DFT results

| Crystal | System | Method | Remark | Result |
|---|---|---|---|---|
| amorphous oxide with a metal composition of In:Ga:Zn = 1:1:2 | Zn atom (bonded to 4 O; 3.43 Å from the defect) at an O vacancy (charge 0; the missing O was bonded to 2 In and 2 Zn; nearest metals Zn at 1.6 Å, In at 1.9 Å, In at 2.4 Å, Zn at 2.6 Å and Ga at 3.3 Å) | HSE06 on r2SCAN geometries | such values missed their lab check; a learned potential made the glass | zinc-67 quadrupolar coupling C_Q -24.9 MHz |
| amorphous oxide with a metal composition of In:Ga:Zn = 3:1:2 | Zn atom (bonded to 4 O; 3.16 Å from the defect) at interstitial H (charge -1; as a hydroxyl; nearest metals Ga at 2.4 Å, Ga at 2.5 Å, In at 2.6 Å, In at 2.7 Å and Zn at 3.2 Å) | HSE06 on r2SCAN geometries | such values missed their lab check; a learned potential made the glass; it may ionize in a larger cell; metals trap two of the electrons, and in HSE06 such forms are almost never as stable as charge +1 | zinc-67 quadrupolar coupling C_Q -16.9 MHz |
| amorphous In-Ga-Zn oxide (In:Ga:Zn = 2:1:3) | Zn atom (bonded to 4 O; 3.58 Å from the defect) at an O vacancy holding one H (charge +1; as H on metal; the missing O was bonded to 2 In and 2 Zn; nearest metals Zn at 1.8 Å, In at 2.0 Å, In at 2.5 Å, Zn at 2.7 Å and In at 3.5 Å) | r2SCAN meta-GGA | such values missed their lab check; a learned potential made the glass | zinc-67 quadrupolar coupling C_Q 20.9 MHz; EFG asymmetry parameter η 0.54 |
| amorphous Ga-Zn oxide (Ga:Zn = 1:1) | Zn atom (bonded to 5 O at 1.98 to 2.23 Å), defect-free, quenched sample 3 | r2SCAN with semicore states | such values missed their lab check; a learned potential made the glass; the sign means little, as η is near 1 | zinc-67 quadrupolar coupling C_Q -10.1 MHz |
| indium zinc oxide (amorphous, 1 In per 5 Zn) | Zn atom (bonded to 4 O; 3.59 Å from the defect) at interstitial H (charge +1; as a hydroxyl; nearest metals Zn at 2.2 Å, Zn at 2.4 Å, Zn at 2.5 Å, Zn at 2.6 Å and Zn at 3.0 Å) | HSE06 on r2SCAN geometries | such values missed their lab check; a learned potential made the glass; includes a lasting rearrangement of the glass | zinc-67 quadrupolar coupling C_Q -23.8 MHz |
| gallium zinc oxide (amorphous, 5 Ga per 1 Zn) | Zn atom (with a share of the trapped electrons; neighbours O at 1.95, 2.08 and 2.39 Å; nearest metal Ga at 2.36 Å; 2.25 Å from the defect) at interstitial H (charge -1; as a hydroxyl; nearest metals Zn at 2.2 Å, Ga at 2.6 Å, Ga at 2.7 Å, Ga at 2.8 Å and Ga at 2.9 Å) | HSE06 on r2SCAN geometries | such values missed their lab check; a learned potential made the glass; metals trap two of the electrons; includes a lasting rearrangement of the glass; the sign means little, as η is near 1 | zinc-67 quadrupolar coupling C_Q 34.6 MHz; EFG asymmetry parameter η 1 |
| indium zinc oxide (amorphous, 2 In per 1 Zn) | Zn atom (bonded to 4 O at 1.90 to 2.09 Å) (the higher in coupling of 2 such), pristine, quenched model 7 | LAK on r2SCAN geometries | such values missed their lab check; a learned potential made the glass | zinc-67 quadrupolar coupling C_Q -21.2 MHz |
| indium zinc oxide (amorphous, 1 In per 3 Zn) | Zn atom (bonded to 3 O; to 4 O without the defect; 2.25 Å from the defect) at an O vacancy with one H 3.4 Å away (charge -1; as H on metal; the missing O was bonded to 3 In and 1 Zn; the metals nearest to the vacant site are In at 1.7 Å, Zn at 2.0 Å, Zn at 2.2 Å, Zn at 2.7 Å and Zn at 3.0 Å) | r2SCAN meta-GGA | such values missed their lab check; a learned potential made the glass; it may ionize in a larger cell; metals trap two of the electrons, and in HSE06 such forms are almost never as stable as charge +1 | zinc-67 quadrupolar coupling C_Q 46.3 MHz; EFG asymmetry parameter η 0.66 |